Relaxed structures from a DFT study of Bi on Mg's site in MgZnSe2 (P-4m2)

They can include metastable forms and reference structures, such as a clean host or a free molecule. Learned potentials proposed many of the starting structures, and made any amorphous part.

A periodic cell (BiMg11Se24Zn12, charge -1), relaxed in HSE06:
48
Lattice="-4.0806 -8.1612 -5.8158 4.0806 -8.1612 5.8158 -8.1612 4.0806 5.8158" pbc="T T T"
Zn -6.257 -6.025 -2.806
Se -2.002 -12.316 -1.509
Se -6.121 -8.142 -1.523
Se -1.996 -8.142 -1.507
Se -2.034 -4.002 -1.467
Se -6.263 -4.026 -1.366
Mg 0.013 -8.162 0.026
Mg -8.153 -8.136 -0.009
Mg -4.052 -8.118 -0.041
Mg -4.111 -4.067 -0.011
Mg -8.441 -4.06 0.157
Bi -11.504 -4.016 0.442
Se -4.046 -10.17 1.428
Se -0.068 -10.218 1.484
Se -4.066 -6.109 1.516
Se -0.02 -6.1 1.477
Se -4.069 -2.029 1.522
Se -8.096 -6.161 1.566
Se -8.104 -1.978 1.583
Se -0.026 -13.95 1.847
Se 0.023 -2.279 1.771
Zn -6.136 -10.162 2.739
Zn -2.078 -10.249 2.927
Zn 1.952 -10.164 2.893
Zn 1.991 -6.196 2.911
Zn -6.071 -6.146 2.938
Zn -2.022 -6.133 2.895
Zn -6.072 -2.013 2.936
Zn -10.105 -6.135 2.974
Zn -2.1 -2.065 2.968
Zn -10.123 -1.992 2.976
Se -5.85 -12.27 3.884
Se 2.057 -8.19 4.215
Se -6.114 -8.224 4.278
Se -2.044 -8.176 4.271
Se -6.116 -4.084 4.3
Se -2.059 -4.123 4.336
Se -6.108 0.048 4.293
Mg 0.081 -8.21 5.7
Mg -8.152 -8.175 5.804
Mg -4.067 -8.2 5.779
Mg -4.098 -4.106 5.84
Mg 0.031 -4.101 5.797
Mg -8.154 0.025 5.798
Se 0.028 -6.191 7.247
Se -4.163 -6.177 7.279
Se -4.138 -2.023 7.276
Zn -2.073 -6.205 8.539

A periodic cell (BiMg11Se24Zn12, net moment 1 μB), relaxed in HSE06:
48
Lattice="-4.0806 -8.1612 -5.8158 4.0806 -8.1612 5.8158 -8.1612 4.0806 5.8158" pbc="T T T"
Zn -2.011 -10.243 -2.824
Zn -6.247 -6.053 -2.82
Zn -2.003 -6.022 -2.82
Se -2.018 -12.295 -1.485
Se -6.14 -8.138 -1.517
Se -2.038 -8.131 -1.543
Se -6.143 -4.018 -1.453
Se -2.026 -3.993 -1.455
Mg -4.072 -8.113 -0.036
Mg -0.015 -8.146 -0.002
Mg -8.219 -4.055 0.014
Mg -4.084 -4.064 0.026
Bi -11.695 -4.049 0.373
Se -4.035 -10.16 1.442
Se -0.013 -10.166 1.515
Se -8.194 -6.112 1.522
Se -4.09 -6.111 1.525
Se -0.014 -6.131 1.527
Se -8.197 -2.009 1.526
Se -4.111 -2.019 1.529
Se -0.047 -13.962 1.768
Se -0.055 -2.299 1.758
Zn -6.108 -10.128 2.761
Zn -2.048 -10.191 2.904
Zn 2.018 -10.161 2.906
Zn 2.027 -6.156 2.917
Zn -6.139 -6.107 2.895
Zn -2.049 -6.124 2.912
Zn -6.149 -2.021 2.9
Zn -2.166 -2.067 3.003
Se -5.882 -12.246 3.961
Se -6.127 -8.172 4.256
Se -2.032 -8.162 4.291
Se 2.094 -8.165 4.268
Se -6.148 -4.067 4.278
Se -2.085 -4.119 4.348
Se -6.133 0.028 4.277
Mg 0.064 -8.195 5.744
Mg -4.084 -8.173 5.772
Mg -8.144 -8.094 5.797
Mg -4.131 -4.09 5.83
Mg -0.001 -4.084 5.809
Mg -8.147 -0.036 5.816
Mg -4.101 0.024 5.805
Se -4.133 -6.154 7.295
Se 0.024 -6.166 7.266
Se -4.116 -2.019 7.297
Zn -2.054 -6.2 8.573

A periodic cell (BiMg11Se24Zn12, charge +3), relaxed in HSE06:
48
Lattice="-4.0806 -8.1612 -5.8158 4.0806 -8.1612 5.8158 -8.1612 4.0806 5.8158" pbc="T T T"
Zn -6.267 -6.158 -2.817
Se -6.118 -4.089 -1.559
Se -2.084 -12.207 -1.524
Se -6.103 -8.179 -1.511
Se -2.042 -8.165 -1.488
Se -2.08 -4.116 -1.542
Mg -4.081 -8.167 0.039
Mg -4.107 -4.123 0.006
Mg -8.038 -4.094 0.088
Se -0.012 -10.195 1.546
Se -8.127 -6.151 1.512
Se -4.084 -6.131 1.522
Se -0.006 -6.125 1.543
Se -4.103 -2.063 1.488
Se -8.13 -2.019 1.493
Se -0.001 -14.228 1.57
Se -4.084 -10.21 1.553
Se 0.004 -2.106 1.56
Zn -6.135 -10.023 2.826
Zn -2.054 -10.183 2.923
Zn -6.091 -6.101 2.916
Zn -2.07 -6.118 2.895
Zn -6.114 -2.074 2.912
Zn -10.034 -6.077 2.977
Zn -10.028 -2.091 2.974
Zn -2.207 -2.031 2.976
Se -6.04 -12.24 4.238
Se 1.957 -8.16 4.234
Se -6.108 -8.132 4.317
Se -2.01 -8.148 4.274
Se -6.127 -4.082 4.292
Se -2.028 -4.075 4.256
Se -6.103 -0.03 4.296
Mg -8.168 -8.047 5.735
Mg -8.166 -0.122 5.722
Mg -4.046 -8.146 5.789
Mg -8.132 -4.08 5.825
Mg -4.076 -4.072 5.763
Mg -0.045 -4.034 5.812
Mg -4.07 -0.019 5.814
Mg -0.116 -8.148 5.913
Se -4.075 -6.099 7.307
Se -0.029 -6.07 7.342
Se -4.075 -2.062 7.326
Zn -6.1 -6.271 8.613
Zn -6.103 -1.887 8.625
Zn -2.08 -6.272 8.657
Bi -4.075 -4.085 11.611

A periodic cell (BiMg11Se24Zn12, charge +3), relaxed in DD-RSH-CAM:
48
Lattice="-4.0806 -8.1612 -5.8158 4.0806 -8.1612 5.8158 -8.1612 4.0806 5.8158" pbc="T T T"
Zn -6.269 -6.159 -2.813
Se -2.084 -12.211 -1.508
Se -6.101 -8.18 -1.494
Se -2.043 -8.165 -1.471
Se -6.119 -4.088 -1.545
Se -2.081 -4.113 -1.525
Mg -4.081 -8.168 0.04
Mg -4.109 -4.123 0.006
Mg -8.032 -4.092 0.091
Se -0.002 -14.228 1.549
Se -4.083 -10.211 1.538
Se -0.013 -10.195 1.532
Se -8.13 -6.151 1.496
Se -4.086 -6.131 1.507
Se -0.007 -6.125 1.527
Se -4.101 -2.062 1.472
Se 0.002 -2.106 1.54
Se -8.132 -2.017 1.478
Zn -6.135 -10.02 2.823
Zn -2.054 -10.182 2.923
Zn -6.092 -6.102 2.915
Zn -2.071 -6.117 2.895
Zn -6.113 -2.073 2.911
Zn -10.033 -6.079 2.981
Zn -10.027 -2.089 2.978
Zn -2.209 -2.032 2.979
Se -6.043 -12.238 4.258
Se 1.962 -8.16 4.254
Se -6.108 -8.134 4.333
Se -2.009 -8.146 4.288
Se -6.129 -4.082 4.307
Se -2.027 -4.076 4.271
Se -6.103 -0.028 4.312
Mg -8.17 -8.041 5.732
Mg -8.167 -0.127 5.718
Mg -4.045 -8.144 5.788
Mg -8.134 -4.08 5.826
Mg -4.075 -4.074 5.761
Mg -0.045 -4.035 5.813
Mg -4.068 -0.021 5.814
Mg -0.12 -8.147 5.916
Se -4.074 -6.099 7.291
Se -0.025 -6.07 7.325
Se -4.075 -2.064 7.309
Zn -6.099 -6.274 8.61
Zn -6.103 -1.884 8.621
Zn -2.077 -6.274 8.652
Bi -4.073 -4.086 11.613

A periodic cell (BiMg11Se24Zn12, charge +2, net moment 1 μB), relaxed in DD-RSH-CAM:
48
Lattice="-4.0806 -8.1612 -5.8158 4.0806 -8.1612 5.8158 -8.1612 4.0806 5.8158" pbc="T T T"
Zn -6.228 -6.131 -2.829
Se -2.061 -12.243 -1.501
Se -6.109 -8.171 -1.502
Se -2.039 -8.162 -1.492
Se -6.11 -4.072 -1.521
Se -2.054 -4.08 -1.504
Mg -4.076 -8.157 0.014
Mg -4.09 -4.103 0.008
Mg -8.059 -4.082 0.069
Se -4.071 -10.203 1.501
Se -0.018 -10.191 1.513
Se -8.145 -6.139 1.501
Se -4.087 -6.126 1.502
Se -0.019 -6.128 1.512
Se -4.091 -2.052 1.489
Se -8.146 -2.02 1.496
Se 0.002 -14.153 1.606
Se 0.004 -2.172 1.6
Zn -6.113 -10.077 2.829
Zn -2.054 -10.188 2.913
Zn -6.102 -6.107 2.91
Zn -2.068 -6.119 2.899
Zn -6.114 -2.06 2.911
Zn -10.081 -6.109 2.975
Zn -10.078 -2.054 2.975
Zn -2.16 -2.05 2.975
Se -5.969 -12.241 4.205
Se 1.897 -8.163 4.197
Se -2.049 -8.154 4.29
Se -6.12 -8.148 4.315
Se -6.127 -4.081 4.306
Se -2.044 -4.092 4.302
Se -6.103 -0.014 4.308
Mg -4.073 -8.152 5.798
Mg -8.165 -8.072 5.76
Mg -8.145 -4.078 5.817
Mg -4.087 -4.081 5.79
Mg -0.028 -4.059 5.81
Mg -8.154 -0.091 5.753
Mg -4.069 -0.011 5.814
Mg -0.1 -8.166 5.863
Se -4.076 -6.113 7.306
Se 0.003 -6.106 7.305
Se -4.076 -2.053 7.311
Zn -6.118 -6.23 8.631
Zn -6.121 -1.932 8.634
Zn -2.045 -6.233 8.652
Bi -4.076 -4.082 11.617

A periodic cell (BiMg11Se24Zn12, charge +1), relaxed in DD-RSH-CAM:
48
Lattice="-4.0806 -8.1612 -5.8158 4.0806 -8.1612 5.8158 -8.1612 4.0806 5.8158" pbc="T T T"
Zn -6.192 -6.09 -2.826
Se -2.033 -12.258 -1.488
Se -6.113 -8.152 -1.496
Se -2.033 -8.146 -1.498
Se -6.114 -4.039 -1.479
Se -2.028 -4.033 -1.469
Bi 0.007 -16.292 0.016
Mg -8.152 -8.154 0.003
Mg -4.069 -8.142 0.001
Mg -4.075 -4.077 0.021
Mg -8.108 -4.062 0.059
Se -4.054 -10.19 1.477
Se -0.022 -10.17 1.505
Se -8.161 -6.121 1.513
Se -4.086 -6.115 1.507
Se -0.025 -6.111 1.505
Se -8.164 -2.011 1.522
Se -4.086 -2.038 1.516
Se 0.002 -14.063 1.667
Se -0.002 -2.203 1.658
Zn -6.097 -10.127 2.835
Zn -2.051 -10.182 2.915
Zn -6.113 -6.108 2.906
Zn -2.06 -6.109 2.908
Zn -6.121 -2.045 2.917
Zn -10.13 -6.122 2.977
Zn -2.115 -2.051 2.98
Zn -10.129 -2.002 2.99
Se -5.933 -12.233 4.167
Se 1.866 -8.151 4.171
Se -6.124 -8.152 4.299
Se -2.07 -8.147 4.301
Se -6.129 -4.078 4.308
Se -2.056 -4.096 4.335
Se -6.104 0.002 4.308
Mg -4.095 -8.155 5.808
Mg -0.072 -8.174 5.832
Mg -8.152 -8.081 5.79
Mg -8.154 -4.059 5.819
Mg -4.101 -4.084 5.814
Mg -0.007 -4.076 5.813
Mg -8.136 -0.035 5.795
Se -4.08 -6.121 7.317
Se 0.024 -6.127 7.301
Se -4.078 -2.039 7.31
Zn -6.13 -6.173 8.66
Zn -2.025 -6.187 8.662
Zn -6.127 -1.968 8.655

A periodic cell (BiMg11Se24Zn12, charge -1), relaxed in DD-RSH-CAM with forces of up to 0.14 eV/Å left:
48
Lattice="-4.0806 -8.1612 -5.8158 4.0806 -8.1612 5.8158 -8.1612 4.0806 5.8158" pbc="T T T"
Zn -6.259 -6.024 -2.811
Se -1.999 -12.307 -1.5
Se -6.121 -8.141 -1.513
Se -1.998 -8.14 -1.489
Se -2.031 -4.01 -1.456
Se -6.259 -4.027 -1.349
Mg 0.013 -8.161 0.027
Mg -8.152 -8.139 -0.011
Mg -4.054 -8.118 -0.041
Mg -4.107 -4.067 -0.012
Mg -8.427 -4.06 0.162
Bi -11.523 -4.025 0.439
Se -4.049 -10.17 1.415
Se -0.064 -10.217 1.468
Se -8.091 -6.166 1.55
Se -4.063 -6.109 1.501
Se -0.016 -6.099 1.463
Se -4.069 -2.028 1.506
Se -8.1 -1.973 1.566
Se -0.028 -13.96 1.824
Se 0.021 -2.277 1.75
Zn -6.137 -10.163 2.746
Zn -2.077 -10.251 2.924
Zn 1.953 -10.167 2.898
Zn 1.993 -6.192 2.915
Zn -6.068 -6.146 2.94
Zn -2.018 -6.133 2.897
Zn -6.071 -2.012 2.936
Zn -10.106 -6.125 2.963
Zn -2.099 -2.065 2.966
Zn -10.124 -1.999 2.967
Se -5.853 -12.269 3.917
Se 2.054 -8.191 4.231
Se -6.116 -8.224 4.295
Se -2.045 -8.178 4.286
Se -6.118 -4.083 4.314
Se -6.109 0.049 4.309
Se -2.062 -4.123 4.353
Mg 0.08 -8.21 5.701
Mg -8.154 -8.174 5.804
Mg -4.067 -8.197 5.778
Mg -4.101 -4.105 5.843
Mg 0.033 -4.1 5.794
Mg -8.155 0.023 5.798
Se 0.023 -6.19 7.231
Se -4.164 -6.176 7.268
Se -4.137 -2.022 7.264
Zn -2.075 -6.202 8.545

A periodic cell (BiMg11Se24Zn12, net moment 1 μB), relaxed in DD-RSH-CAM:
48
Lattice="-4.0806 -8.1612 -5.8158 4.0806 -8.1612 5.8158 -8.1612 4.0806 5.8158" pbc="T T T"
Zn -2.011 -10.243 -2.824
Zn -6.247 -6.053 -2.82
Zn -2.003 -6.022 -2.82
Se -2.018 -12.295 -1.473
Se -6.14 -8.138 -1.504
Se -2.037 -8.131 -1.531
Se -6.143 -4.018 -1.44
Se -2.025 -3.994 -1.443
Mg -4.071 -8.114 -0.036
Mg -0.015 -8.146 -0.002
Mg -8.22 -4.055 0.015
Mg -4.083 -4.064 0.026
Bi -11.695 -4.049 0.373
Se -4.035 -10.16 1.43
Se -0.013 -10.166 1.502
Se -8.194 -6.112 1.51
Se -4.091 -6.111 1.513
Se -0.013 -6.131 1.514
Se -8.198 -2.009 1.514
Se -4.112 -2.019 1.517
Se -0.055 -2.3 1.745
Se -0.046 -13.962 1.755
Zn -6.108 -10.127 2.761
Zn -2.048 -10.191 2.904
Zn 2.018 -10.161 2.906
Zn 2.027 -6.156 2.917
Zn -6.14 -6.106 2.895
Zn -2.049 -6.124 2.912
Zn -6.149 -2.021 2.9
Zn -2.166 -2.067 3.003
Se -5.882 -12.246 3.973
Se -6.128 -8.172 4.268
Se -2.032 -8.162 4.304
Se 2.094 -8.165 4.28
Se -6.148 -4.067 4.291
Se -6.134 0.028 4.289
Se -2.084 -4.119 4.361
Mg 0.065 -8.195 5.744
Mg -4.085 -8.173 5.772
Mg -8.144 -8.094 5.797
Mg -4.131 -4.09 5.83
Mg -0.001 -4.085 5.809
Mg -8.147 -0.036 5.816
Mg -4.102 0.024 5.806
Se -4.133 -6.154 7.282
Se 0.023 -6.166 7.253
Se -4.116 -2.019 7.285
Zn -2.055 -6.2 8.573
